Crystal & Space group & System & Functional & Remark & γ$_{surf}$ [J/m2] \\
\hline
Ga$_{2}$AlP$_{2}$As & Cm & (010)-oriented surface, 7.8-Å-thick slab & SevenNet-0 (machine-learned potential) & - & 0.69 \\
face-centered cubic elemental rhodium & - & (311)-oriented surface, 8.0-Å-thick slab & PET-OMAD-S (machine-learned potential) & - & 2.67 \\
gamma-TiCu & P4/nmm & (110)-oriented surface, 8.8-Å-thick slab & DFT (PBE) & - & 1.81 \\
SnGe$_{2}$STe$_{2}$ & Cm & (010)-oriented surface, 8.4-Å-thick slab & DFT (LDA) & doubtful: it includes the strain energy of another functional's geometry & 0.43 \\
SnGe$_{2}$SeTe$_{2}$ & P3m1 & (11$\bar{2}$0)-oriented surface, 8.4-Å-thick slab & LAK & doubtful: it includes the strain energy of another functional's geometry & 0.18 \\
rutile germanium(IV) oxide & P4$_{2}$/mnm & (100)-oriented surface, 6.7-Å-thick slab & SevenNet-l3i5 (machine-learned potential) & - & 0.78 \\
nickel(II) metaphosphate (NiP$_{2}$O$_{6}$) & P$\bar{3}$1m & (11$\bar{2}$0)-oriented surface, 6.7-Å-thick slab & DFT (r2SCAN) & not the ground state; doubtful: it includes the strain energy of another functional's geometry & 1.48 \\
rock-salt magnesium selenide & Fm$\bar{3}$m & (001)-oriented surface, 8.2-Å-thick slab & PET-MAD-S 1.6 (machine-learned potential) & - & 0.44 \\